* ScHf5N6 (No. 12), Sc_Hf^× defect (site 1 of 3), supercell of 36 atoms: PBEsol density of states N(E) averaged over approximately EF ± 0.4 eV 0.281 states/eV per atom
* Ti4Co7Ge6 (Im-3m), Sn substituting for Ge, 1 in 12: PBEsol density of states N(E) averaged over approximately EF ± 0.4 eV 0.780 states/eV per atom
* Ta8Nb4Si4C15P (P3m1): OFR2 density of states N(E) averaged over approximately EF ± 0.4 eV 0.383 states/eV per atom
* ThNiAl (No. 157): HISS density of states N(E) averaged over approximately EF ± 0.4 eV 0.354 states/eV per atom
* Mg6In8Ga (R-3): rVV10 density of states N(E) averaged over approximately EF ± 0.4 eV 0.405 states/eV per atom
* Ni5GeSi (No. 123), V_Ni^× defect (11-fold site), supercell of 28 atoms: PBEsol density of states N(E) averaged over approximately EF ± 0.4 eV 0.462 states/eV per atom
* Sc3Au2AlZn3 (No. 8): BLYP density of states N(E) averaged over approximately EF ± 0.4 eV 0.630 states/eV per atom
* Sc2BiO2 (No. 139): r2SCAN density of states N(E) averaged over approximately EF ± 0.4 eV 0.116 states/eV per atom
* rock-salt ZrN (Fm-3m), Cr substituting for Zr, 3.7% Cr: r2SCAN density of states N(E) averaged over approximately EF ± 0.4 eV 0.322 states/eV per atom, spin polarisation of the electronic states near the Fermi level 4.90 %, total magnetization of the cell 2.495 Bohr magnetons, maximum local spin moment 2.534 Bohr magnetons
* TaNbCAs (No. 164), Sn_As defect, sublattice concentration 1/8: r2SCAN density of states N(E) averaged over approximately EF ± 0.4 eV 0.321 states/eV per atom
* ZrNi4P2 (No. 136), Nb_Zr defect, sublattice concentration 1/4: r2SCAN (remark: doubtful: the average over energy may be far from the value at the Fermi level itself, and can even change the other way) density of states N(E) averaged over approximately EF ± 0.4 eV 0.681 states/eV per atom
* VBr2I (No. 63), v_V^× defect, supercell of 32 atoms: r2SCAN+D3(BJ) density of states N(E) averaged over approximately EF ± 0.4 eV 0.431 states/eV per atom, spin polarisation of the electronic states near the Fermi level 92.36 %, total magnetization of the cell 11 Bohr magnetons, maximum local spin moment 1.960 Bohr magnetons
* Ti3Nb2CN4 (No. 107), Ti_Nb^× defect (next to 1 C and 5 N), supercell of 50 atoms: r2SCAN+D3(BJ) density of states N(E) averaged over approximately EF ± 0.4 eV 0.389 states/eV per atom
* Ti2AgAl3 (No. 166), Hg_Al defect, sublattice concentration 1/12: r2SCAN density of states N(E) averaged over approximately EF ± 0.4 eV 0.512 states/eV per atom, spin polarisation of the electronic states near the Fermi level -28.71 %, total magnetization of the cell 8.192 Bohr magnetons, maximum local spin moment 1.006 Bohr magnetons
* ReFeP (Pnma): TM density of states N(E) averaged over approximately EF ± 0.4 eV 0.510 states/eV per atom
* Co8Ge5Si3 (No. 146), Zn_Co defect (site 4 of 4), sublattice concentration 1/16: PBEsol density of states N(E) averaged over approximately EF ± 0.4 eV 0.405 states/eV per atom
* Zr2VMnGe2 (No. 115): r2SCAN+rVV10 (remark: doubtful) density of states N(E) averaged over approximately EF ± 0.4 eV 0.481 states/eV per atom, spin polarisation of the electronic states near the Fermi level -1.48 %, maximum local spin moment 3.351 Bohr magnetons
* Mn2B (I4/mcm), P substituting for B, 1 in 8: PBEsol density of states N(E) averaged over approximately EF ± 0.4 eV 1.005 states/eV per atom
* CrCu7 (No. 225), Cu_Cr^× defect, supercell of 32 atoms: r2SCAN density of states N(E) averaged over approximately EF ± 0.4 eV 0.322 states/eV per atom, spin polarisation of the electronic states near the Fermi level -7.82 %, total magnetization of the cell 12.63 Bohr magnetons, maximum local spin moment 3.556 Bohr magnetons
* Fe2Pd6Au (No. 69), H_i^× defect, supercell of 27 atoms: BLYP density of states N(E) averaged over approximately EF ± 0.4 eV 0.769 states/eV per atom, spin polarisation of the electronic states near the Fermi level -52.32 %, total magnetization of the cell 24.34 Bohr magnetons, maximum local spin moment 3.236 Bohr magnetons
* Sc4VRu5 (No. 123), Sc_Ru^× defect (site 2 of 3), supercell of 40 atoms: PBEsol density of states N(E) averaged over approximately EF ± 0.4 eV 0.733 states/eV per atom
* HfNbRh6 (No. 123): PBEsol density of states N(E) averaged over approximately EF ± 0.4 eV 0.745 states/eV per atom
* Hf5CuPb3 (No. 193), Ta_Hf defect (8-fold site), doped with 10% tantalum: PBEsol density of states N(E) averaged over approximately EF ± 0.4 eV 0.686 states/eV per atom
* HfTi7N8 (No. 12): r2SCAN density of states N(E) averaged over approximately EF ± 0.4 eV 0.416 states/eV per atom